First-principles data

Ge₂CO₆ (space group C222), on the lattice of Si2CO6; DFT-PBE; computed electronic band gap 4.26 eV
Cu₄In₃ScO₈ (space group C2/m); DFT-PBEsol; ρ 5.960 g/cm^3; avg. NN distance r_NN 1.908 Å; a-axis lattice constant 11.65 Å; unit-cell parameter b 3.282 Å; lattice constant c 11.40 Å; lattice angle β of the conventional cell 99.54 deg
NaLaHf2O6 (space group Fm-3m); DFT-PBE; average volume per atom 13.8 A^3/atom
Fe₂SSe (space group P2₁/m); DFT (LDA); net spin moment 0.00 μB per atom
KZnLaH₆ (space group P3m1); MACE-MPA-0 (machine-learned potential); single-crystal elastic constant C44 37.27 GPa; ν (Hill average) 0.206; polycrystalline P-wave velocity 4.759 km s⁻¹; polycrystalline shear wave velocity 2.897 km s⁻¹; Θ_D (elastic) 425.6 K
spinel Ga2ZnO4 (space group Fd-3m); DFT-PBE; ρ 5.890 g/cm^3; avg. NN distance r_NN 2.008 Å; a-axis lattice constant 8.464 Å; average Ga-site bond length (6 nearest neighbors) 2.022 Å; vs experimental value: density 6.1544 g/cm³, a = 8.331 Å (spinel, single crystal)
stannite Cu₂HgSnSe₄ (space group I-42m), +0.75% shear strain between [001] and [110]; MACE-MPA-0+D3(BJ) (machine-learned potential); E_strained − E_unstrained 0.100 meV atom⁻¹; shear stress 0.176 GPa
Fe₃PtPd (space group P4mm); MACE-MPA-0 (machine-learned potential); compression modulus 174 GPa